Calculated properties

1. trigonal PbGe8Si3 [P3m1, no. 156]: DFT (PBEsol) C44 33.74 GPa, Poisson's ratio (Voigt–Reuss–Hill average) 0.249, isotropic aggregate VP 4.784 km/s, transverse elastic wave velocity in the polycrystal 2.767 km/s, ΘD (elastic) 320.2 K
2. VW2TiSi8 [P4/mmm]: PET-OMat-S (machine-learned potential) C44 168.6 GPa, Poisson's ratio (Voigt–Reuss–Hill average) 0.208, isotropic aggregate VP 7.056 km/s, transverse elastic wave velocity in the polycrystal 4.287 km/s, ΘD (elastic) 590.7 K
3. tetragonal MgZn4Se5 [I-4m2, no. 119]: PET-MAD-S 1.6 (machine-learned potential) C44 35.30 GPa, Poisson's ratio (Voigt–Reuss–Hill average) 0.300, isotropic aggregate VP 4.401 km/s, transverse elastic wave velocity in the polycrystal 2.353 km/s, ΘD (elastic) 273.6 K
4. rhombohedral NbAl2C2 [R-3m, no. 166]: PET-OMAD-S (machine-learned potential) C44 38.56 GPa, Poisson's ratio (Voigt–Reuss–Hill average) 0.286, isotropic aggregate VP 7.358 km/s, transverse elastic wave velocity in the polycrystal 4.027 km/s, ΘD (elastic) 587.8 K
5. tetragonal Ti4Ni4In2SbAs [I-4, no. 82]: PET-OMat-S+D3(BJ) (machine-learned potential) C44 68.14 GPa, Poisson's ratio (Voigt–Reuss–Hill average) 0.276, isotropic aggregate VP 5.618 km/s, transverse elastic wave velocity in the polycrystal 3.127 km/s, ΘD (elastic) 409.2 K
6. tetragonal Rb2Ca2H4ClF [I4/mmm, no. 139]: PET-MAD-S 1.6 (machine-learned potential) C44 16.82 GPa, Poisson's ratio (Voigt–Reuss–Hill average) 0.194, isotropic aggregate VP 4.786 km/s, transverse elastic wave velocity in the polycrystal 2.949 km/s, ΘD (elastic) 354.2 K
7. IrNiSi4 [P4/mmm]: PET-OMat-S (machine-learned potential) C44 50.47 GPa, Poisson's ratio (Voigt–Reuss–Hill average) 0.382, isotropic aggregate VP 5.569 km/s, transverse elastic wave velocity in the polycrystal 2.436 km/s, ΘD (elastic) 336.3 K
8. tetragonal HfPb2SiO8 [I-4m2, no. 119]: PET-OMat-S (machine-learned potential) C44 11.76 GPa, Poisson's ratio (Voigt–Reuss–Hill average) 0.398, isotropic aggregate VP 4.741 km/s, transverse elastic wave velocity in the polycrystal 1.953 km/s, ΘD (elastic) 277.4 K
9. hexagonal Zr3Ti3Ge2Sb [P-62m, no. 189]: MACE-MPA-0 (machine-learned potential) C44 95.68 GPa, Poisson's ratio (Voigt–Reuss–Hill average) 0.280, isotropic aggregate VP 5.895 km/s, transverse elastic wave velocity in the polycrystal 3.261 km/s, ΘD (elastic) 406.7 K
10. tetragonal BeCdSn2Sb4 [I-42m, no. 121]: DFT (PBEsol) C44 30.91 GPa, frequency of the highest optical mode at Γ in the computed cell 465.8 cm^-1, Poisson's ratio (Voigt–Reuss–Hill average) 0.287, isotropic aggregate VP 3.711 km/s, transverse elastic wave velocity in the polycrystal 2.028 km/s, ΘD (elastic) 215.1 K
11. tetragonal AgCuCdGeSe4 [I-4, no. 82]: DFT (PBEsol) C44 26.87 GPa, Poisson's ratio (Voigt–Reuss–Hill average) 0.359, isotropic aggregate VP 3.869 km/s, transverse elastic wave velocity in the polycrystal 1.816 km/s, ΘD (elastic) 210.7 K
12. rhombohedral Li4CaSb2 [R-3m, no. 166]: PET-OMAD-S (machine-learned potential) C44 19.16 GPa, Poisson's ratio (Voigt–Reuss–Hill average) 0.182, isotropic aggregate VP 4.353 km/s, transverse elastic wave velocity in the polycrystal 2.714 km/s, ΘD (elastic) 321.8 K
13. tetragonal Ba2Mg2As2O [I4/mmm, no. 139]: SevenNet-0 (machine-learned potential) (remark: doubtful: it relaxed to a cell whose proportions differ from the given one's by over 8%) C44 28.49 GPa, Poisson's ratio (Voigt–Reuss–Hill average) 0.313, isotropic aggregate VP 4.806 km/s, transverse elastic wave velocity in the polycrystal 2.509 km/s, ΘD (elastic) 280.5 K
14. MgY2Zn [Fm-3m]: DFT (PBEsol) C44 41.97 GPa, free-carrier plasma energy averaged over all directions 2.954 eV, direction-averaged resistivity scaling figure of merit (ρ0λ) 15.66 10⁻¹⁶ Ω m², Poisson's ratio (Voigt–Reuss–Hill average) 0.286, isotropic aggregate VP 4.331 km/s, transverse elastic wave velocity in the polycrystal 2.370 km/s
15. tetragonal Na2Ba2BiSb [P-4m2, no. 115]: PET-MAD-S 1.6 (machine-learned potential) C44 7.53 GPa, Poisson's ratio (Voigt–Reuss–Hill average) 0.306, isotropic aggregate VP 2.871 km/s, transverse elastic wave velocity in the polycrystal 1.519 km/s, ΘD (elastic) 145.1 K
16. tetragonal Ni5Au [P4/mmm, no. 123]: EAM (force field) C44 80.62 GPa, Poisson's ratio (Voigt–Reuss–Hill average) 0.338, isotropic aggregate VP 4.447 km/s, transverse elastic wave velocity in the polycrystal 2.201 km/s, ΘD (elastic) 321.4 K
17. trigonal NbZr5C6 [P-3m1, no. 164]: PET-OMAD-S (machine-learned potential) C44 177.4 GPa, Poisson's ratio (Voigt–Reuss–Hill average) 0.229, isotropic aggregate VP 7.899 km/s, transverse elastic wave velocity in the polycrystal 4.684 km/s, ΘD (elastic) 667.4 K
18. rhombohedral CsBiTe2 [R-3m, no. 166]: PET-OMAD-S (machine-learned potential) C44 17.48 GPa, Poisson's ratio (Voigt–Reuss–Hill average) 0.281, isotropic aggregate VP 2.488 km/s, transverse elastic wave velocity in the polycrystal 1.374 km/s, ΘD (elastic) 133.4 K
19. TiIrAgAl6 [P4mm]: PET-OMat-S (machine-learned potential) C44 27.85 GPa, Poisson's ratio (Voigt–Reuss–Hill average) 0.345, isotropic aggregate VP 5.157 km/s, transverse elastic wave velocity in the polycrystal 2.511 km/s, ΘD (elastic) 316.4 K
20. AuCoS2 [P63/mmc]: PET-MAD-S 1.6 (machine-learned potential) C44 29.69 GPa, Poisson's ratio (Voigt–Reuss–Hill average) 0.312, isotropic aggregate VP 4.645 km/s, transverse elastic wave velocity in the polycrystal 2.429 km/s, ΘD (elastic) 316.8 K
21. tetragonal Hf2GaAs3 [P-4m2, no. 115]: SevenNet-0 (machine-learned potential) C44 13.78 GPa, Poisson's ratio (Voigt–Reuss–Hill average) 0.377, isotropic aggregate VP 3.922 km/s, transverse elastic wave velocity in the polycrystal 1.742 km/s, ΘD (elastic) 219.8 K
22. rhombohedral Sc2Te3 [R-3c, no. 167]: DFT-LDA C44 36.07 GPa, Poisson's ratio (Voigt–Reuss–Hill average) 0.296, isotropic aggregate VP 4.030 km/s, transverse elastic wave velocity in the polycrystal 2.171 km/s, ΘD (elastic) 237.4 K
23. trigonal Pb5CdSe3Te3 [P3m1, no. 156]: GFN1-xTB (tight binding) C44 37.00 GPa, Poisson's ratio (Voigt–Reuss–Hill average) 0.350, isotropic aggregate VP 3.499 km/s, transverse elastic wave velocity in the polycrystal 1.679 km/s, ΘD (elastic) 185.3 K
24. MgLa4Cu [P4/mmm]: DFT (PBEsol) C44 23.86 GPa, free-carrier plasma energy averaged over all directions 4.010 eV, in-plane Drude plasma frequency 4.254 eV, intraband plasma energy for polarisation parallel to the c axis 3.470 eV, direction-averaged resistivity scaling figure of merit (ρ0λ) 12.65 10⁻¹⁶ Ω m², ρ0λ within the basal plane 11.68 10⁻¹⁶ Ω m²